Computed values

RPBE gives F at the asymmetric 61.9° grain boundary (1 -5 5)/(-7 -1 1) (Σ17) in fluorite CoSi2 (lowest arrangement found, 3.96 solute atoms per nm²) (remark: not checked against measurements; the solute changed the boundary's structure; a lower structure may exist) a segregation energy from its most stable site in bulk CoSi2 (negative if bound) (mean per solute atom) of -1.85 eV.